Calculated properties

- TaSn2PtSe8 in P3m1: rev-vdW-DF2 formation energy -0.42 eV per atom
- Mg$_3$Cu$_2$Zn$_2$P$_4$ in P$\bar{3}$m1, uniaxial strain ∥ [11$\bar{2}$0]: -2.4%: DFT (PBEsol) density of states within about 0.4 eV of the Fermi level 0.082 states/eV per atom, energy relative to the unstrained cell 3.982 meV/atom, uniaxial stress, positive in tension -3.155 GPa
- VRuGa in P6$_3$/mmc, at the lattice parameters of VNiGa: r2SCAN+rVV10 density of states within about 0.2 eV of the Fermi level 0.563 states/eV per atom
- TiMo$_3$Al$_8$ in Pm: MS-B86bl density of states within about 0.4 eV of the Fermi level 0.529 states/eV per atom